First-principles data

## HfZrO4 in Pc, Y on Hf's site next to a vacancy of O, polar orthorhombic phase, Hf and Zr in alternate (001) planes, charge +1, on the O site with 2 Hf at 2.04 to 2.13 Å and 1 Zr at 2.17 Å, atom: Zr with 6 O at 2.01 to 2.18 Å, 2.4 Å from the defect
PBEsol ΔSCF on r2SCAN geometries results
remark: such values missed their lab check, which had only other elements
ΔE_B(Zr 3d) relative to the perfect crystal: 0.16 eV

## zircon-type ZrSiO4, Si-site Al, charge -1, atom: Zr with 8 O at 2.14 to 2.30 Å, 3.0 Å from the defect
HSE06 ΔSCF on r2SCAN geometries results
remark: such values missed their lab check, which had only other elements
ΔE_B(Zr 3d) relative to the perfect crystal: -0.49 eV

## Hf0.5Zr0.5O2/SiO2 on Si(001), Zr atom (bonded to 6 O at 1.97 to 2.21 Å; 4.9 Å into the amorphous Hf0.5Zr0.5O2 from the SiO2/Hf0.5Zr0.5O2 interface nearest the channel's upper face) in a stack
PBEsol ΔSCF on HSE06 geometries results
remark: atoms' shifts narrowly missed their lab check; one small model of the interface; a final state kept from drawing electrons into an empty level
zirconium 3d binding energy minus its average over the interior of the amorphous Hf0.5Zr0.5O2 layer: -0.03 eV
initial-state shift ΔE_B of the Zr 3d level relative to its mean in the interior of the amorphous Hf0.5Zr0.5O2: 0.00 eV
ΔBE(Zr 3d) from final-state screening (vs. a-Hf0.5Zr0.5O2 interior average): -0.03 eV

## monoclinic ZrO2 in P21/c, C on O's site next to N on O's site, charge +1, on the O site with 3 Zr at 2.05 to 2.16 Å, atom: Zr with 5 O at 2.11 to 2.18 Å, 1 N at 2.15 Å and 1 C at 2.34 Å, 2.2 Å from the defect
r2SCAN ΔSCF results
remark: such values missed their lab check, which had only other elements; less sure, as charge may have moved towards the hole
ΔE_B(Zr 3d) relative to the perfect crystal: -0.68 eV
final-state contribution to the Zr 3d core-level shift relative to the perfect crystal: -0.44 eV

## bilayer of a-Hf0.5Zr0.5O2 on top of a-SiO2, Zr atom (bonded to 8 O at 2.05 to 2.48 Å; 2.1 Å into the amorphous Hf0.5Zr0.5O2 from the interface) in a stack
HSE06 ΔSCF results
remark: atoms' shifts narrowly missed their lab check; one small model of the interface
zirconium 3d binding energy minus its average over the interior of the amorphous Hf0.5Zr0.5O2 layer: 0.38 eV

## Pt/a-ZrO2/Pt junction with (111)-oriented electrodes, Zr atom (bonded to 4 O at 1.93 to 2.14 Å and 2 Pt at 2.78 to 2.93 Å; 2.3 Å into the amorphous ZrO2 from the electrode's outer plane) in a stack
r2SCAN ΔSCF results
remark: atoms' shifts narrowly missed their lab check; one small model of the interface; the shift's zero is unsure by a few tenths of an eV
Zr 3d CLS vs. mean BE in a-ZrO2 at 3–5.5 Å from the metal: -0.70 eV

## α-quartz silicon dioxide in No. 154, Na–Zr defect pair (Na_{i}–Zr_{Si}), charge +1, atom: Zr with 4 O at 1.92 to 1.98 Å, part of the defect
PBEsol ΔSCF on r2SCAN geometries results
remark: such values missed their lab check, which had only other elements
Zr 3d core-level binding energy shift relative to substitutional Zr on the Si site in charge state 0: 1.10 eV

## baddeleyite-type hafnium dioxide, O–Zr defect pair (O_{i}–Zr_{Hf}), charge 0, on the O site with 3 Hf at 2.04 to 2.14 Å, atom: Zr with 8 O at 2.08 to 2.31 Å, part of the defect
r2SCAN ΔSCF results
remark: such values missed their lab check, which had only other elements; less sure, as charge may have moved towards the hole
Zr 3d core-level binding energy shift relative to substitutional Zr on the Hf site in charge state 0: 0.25 eV
core-hole screening contribution to the Zr 3d binding-energy shift with respect to substitutional Zr_Hf with charge 0: -0.04 eV

## monoclinic ZrO2(010) between TiN(001) electrodes with 5.5 more O per nm², Zr atom (bonded to 8 O at 2.10 to 2.53 Å; 3.2 Å from the defect's centre; 3.0 Å into the monoclinic ZrO2(010) from the electrode's outer plane) at H on O's site (2.0 Å into the monoclinic ZrO2(010) from the electrode's outer plane) in a stack
r2SCAN ΔSCF results
remark: atoms' shifts narrowly missed their lab check; one small model of the interface; includes a wider rearrangement of the stack; atoms move off their sites; without the defect, a final state screened by an electron from the metal, up to 1 eV under the poorly screened one; a final state screened by an electron from the metal, up to 1 eV under the poorly screened one
Zr 3d core-level shift relative to the same atom in the defect-free structure: 0.17 eV

## ZrO2/SiO2 gate stack on Si(001), Zr atom (bonded to 6 O at 1.98 to 2.38 Å; 3.7 Å into the amorphous ZrO2 from the SiO2/ZrO2 interface nearest the channel's lower face) in a stack
HSE06 ΔSCF results
remark: atoms' shifts narrowly missed their lab check; one small model of the interface; a final state kept from drawing electrons into an empty level
zirconium 3d binding energy minus its average over the interior of the amorphous ZrO2 layer: -0.22 eV

## bilayer of a-ZrO2 on top of a-Al2O3, Zr atom (bonded to 7 O at 2.01 to 2.72 Å; 3.9 Å from the defect's centre; 1.6 Å into the amorphous ZrO2 from the interface) at interstitial H (charge +1; 1.6 Å into the amorphous Al2O3 from the interface) in a stack
HSE06 ΔSCF results
remark: atoms' shifts narrowly missed their lab check; one small model of the interface
core-level shift (CLS) of Zr 3d from its mean binding energy inside the pristine (defect-free) amorphous ZrO2: 0.47 eV

## orthorhombic-phase Hf0.5Zr0.5O2 with TiN(111) top and bottom electrodes and 5.6 O atoms added per nm², Zr atom (bonded to 6 O at 2.00 to 2.58 Å and 1 Cl at 2.52 Å; bonded to the added Cl; 2.9 Å into the orthorhombic Hf0.5Zr0.5O2 from the electrode's outer plane that the polarization points away from) at Cl on O's site (1.6 Å into the orthorhombic Hf0.5Zr0.5O2 from the electrode's outer plane that the polarization points away from) in a stack
PBEsol ΔSCF on r2SCAN geometries results
remark: atoms' shifts narrowly missed their lab check; one small model of the interface; the oxide has a head-to-head domain wall; without the defect, a final state screened by an electron from the metal, up to 1 eV under the poorly screened one; a final state screened by an electron from the metal, up to 1 eV under the poorly screened one
Zr 3d core-level shift relative to the same atom in the defect-free structure: -0.21 eV
ΔE_B^initial(Zr 3d) vs. the same atom without the defect: 0.02 eV
final-state (screening) contribution to the Zr 3d binding energy shift relative to the same atom in the defect-free structure: -0.23 eV

## orthorhombic Hf0.5Zr0.5O2(100) slab supported on non-crystalline Al2O3, Zr atom (bonded to 7 O at 2.04 to 2.29 Å; 6.4 Å into the orthorhombic Hf0.5Zr0.5O2 from the interface) in a stack
r2SCAN ΔSCF on HSE06 geometries results
remark: atoms' shifts narrowly missed their lab check; one small model of the interface; the alloy is an ordered stand-in
Zr 3d binding energy minus its mean value inside the orthorhombic Hf0.5Zr0.5O2: -0.09 eV